{"formula": "orthorhombic BGaNP", "sg": "Pmc2_1", "case": "neutral vacant N site, 32-atom cell, chemical potentials of the pure elements", "xc": "LDA", "remark": "doubtful: it includes the strain energy of another functional's geometry", "ΔE_f [eV]": 3.67}
{"formula": "triclinic Sc3Se", "sg": "P1", "case": "neutral vacant Sc site (13-fold site), 32-atom cell, Sc-rich growth conditions", "xc": "PBEsol", "remark": "doubtful: it relaxed to a cell whose proportions differ from the given one's by over 8%", "ΔE_f [eV]": 1.30}
{"formula": "CaPd2Au10", "sg": "P-1", "case": "neutral Au vacancy (14-fold site), 26-atom cell, from the pure elements", "xc": "HSE06", "remark": "doubtful: it includes the strain energy of another functional's geometry", "ΔE_f [eV]": 0.62}
{"formula": "tetragonal P2Pd5Sr2", "sg": "P4/mmm", "case": "neutral B interstitial, 36-atom cell, chemical potentials of the pure elements", "xc": "HSE06", "remark": "doubtful: it includes the strain energy of another functional's geometry", "ΔE_f [eV]": 0.42}
{"formula": "In3GaAl4P8", "sg": "P3m1", "case": "neutral P vacancy (site 3 of 8), 48-atom cell, from the pure elements", "xc": "r²SCAN", "remark": "doubtful", "ΔE_f [eV]": 2.81}
{"formula": "monoclinic BiGeSbTe4", "sg": "P2", "case": "neutral Bi-on-Te antisite defect (next to 1 Bi, 1 Ge and 2 Sb), 28-atom cell, chemical potentials of the pure elements", "xc": "PBEsol", "ΔE_f [eV]": 0.52}
{"formula": "orthorhombic HfSi2Ta2W", "sg": "Fmm2", "case": "neutral Si-on-Ta antisite defect, 36-atom cell, chemical potentials of the pure elements", "xc": "PET-OMAD-S (machine-learned potential)", "ΔE_f [eV]": 1.64}
{"formula": "orthorhombic Cl3IPdRb2", "sg": "Amm2", "case": "neutral vacant Cl site (site 1 of 2), 28-atom cell, chemical potentials of the pure elements", "xc": "HSE06", "remark": "doubtful: it includes the strain energy of another functional's geometry", "ΔE_f [eV]": 2.23}
{"formula": "Rh", "sg": "Fm-3m", "case": "neutral H interstitial, 27-atom cell, from the pure elements", "xc": "r²SCAN", "ΔE_f [eV]": 0.29}
{"formula": "Ga4AlP4As", "sg": "I-4m2", "case": "neutral Al-on-P antisite (next to 2 Al and 2 Ga), 50-atom cell, from the pure elements", "xc": "MACE-MPA-0 (machine-learned potential)", "ΔE_f [eV]": 2.43}
{"formula": "triclinic S2Sb6Se3Te4", "sg": "P1", "case": "neutral vacant Se site (site 2 of 3), 30-atom cell, chemical potentials of the pure elements", "xc": "r2SCAN+D3(BJ)", "remark": "doubtful: it includes the strain energy of another functional's geometry", "ΔE_f [eV]": 1.40}
{"formula": "monoclinic InSr6Zn", "sg": "C2/m", "case": "neutral vacant Sr site (12-fold site), 32-atom cell, chemical potentials of the pure elements", "xc": "BEEF-vdW", "remark": "doubtful: it includes the strain energy of another functional's geometry", "ΔE_f [eV]": 1.00}
{"formula": "rhombohedral Al4As7Ga3", "sg": "R3", "case": "neutral As-on-Al antisite defect (site 2 of 2), 28-atom cell, chemical potentials of the pure elements", "xc": "MACE-MPA-0 (machine-learned potential)", "ΔE_f [eV]": 1.85}
{"formula": "rhombohedral AgBa2Mg3", "sg": "R-3m", "case": "neutral vacant Ag site, 24-atom cell, chemical potentials of the pure elements", "xc": "HSE06", "remark": "doubtful: it includes the strain energy of another functional's geometry", "ΔE_f [eV]": 0.88}
{"formula": "hexagonal AlCu3Sc2", "sg": "P6_3/mmc", "case": "neutral vacant Al site, 36-atom cell, chemical potentials of the pure elements", "xc": "r²SCAN", "ΔE_f [eV]": 2.84}
{"formula": "triclinic BaN3W", "sg": "P1", "case": "neutral vacant Ba site (site 1 of 2), 30-atom cell, chemical potentials of the pure elements", "xc": "r²SCAN", "remark": "doubtful", "ΔE_f [eV]": 5.47}
{"formula": "SOD-OZn", "case": "neutral O self-interstitial, 24-atom cell, Zn-rich growth conditions", "xc": "PET-OMat-S (machine-learned potential)", "ΔE_f [eV]": 4.07}
{"formula": "orthorhombic Ca2Cu3Zn", "sg": "Fmmm", "case": "neutral Zn-on-Cu antisite defect (site 1 of 2), 36-atom cell, chemical potentials of the pure elements", "xc": "r2SCAN+rVV10", "remark": "doubtful: it includes the strain energy of another functional's geometry", "ΔE_f [eV]": -0.35}
{"formula": "monoclinic Ge5Si7", "sg": "P2", "case": "neutral vacant Ge site (site 3 of 3), 48-atom cell, Ge-rich growth conditions", "xc": "HSE06", "remark": "doubtful: it includes the strain energy of another functional's geometry", "ΔE_f [eV]": 4.17}
{"formula": "Mn2FeTaO6", "sg": "R3", "case": "neutral Mn vacancy (site 2 of 2), 40-atom cell, from the pure elements", "xc": "HSE06", "remark": "doubtful: it includes the strain energy of another functional's geometry", "ΔE_f [eV]": 3.66}
{"formula": "triclinic NiO10Se2V2", "sg": "P-1", "case": "neutral Ni-on-Se antisite defect, 30-atom cell, chemical potentials of the pure elements", "xc": "r²SCAN", "remark": "doubtful: it includes the strain energy of another functional's geometry", "ΔE_f [eV]": 1.98}
{"formula": "tetragonal Au2InMg7", "sg": "I4/mmm", "case": "neutral Mg-on-Au antisite defect, 50-atom cell, chemical potentials of the pure elements", "xc": "r²SCAN", "ΔE_f [eV]": 2.54}
{"formula": "triclinic HgPb2S6Sn3", "sg": "P1", "case": "neutral S-on-Sn antisite defect (site 1 of 3), 36-atom cell, chemical potentials of the pure elements", "xc": "HSE06", "remark": "doubtful: it includes the strain energy of another functional's geometry", "ΔE_f [eV]": 0.77}
{"formula": "triclinic Bi3Fe3O12PbTi", "sg": "P1", "case": "neutral vacant O site (site 11 of 12), 40-atom cell, chemical potentials of the pure elements", "xc": "PBEsol", "remark": "not the ground state", "ΔE_f [eV]": 3.03}